DFT results

Q: What does DFT-r2SCAN give for tetragonal Sm$_4$Na$_5$Si$_4$O$_{16}$F (space group I$\bar{4}$)?
A: The in-plane (ab) hole effective mass is 20 m₀ and the c-axis hole effective mass is 5.4 m₀.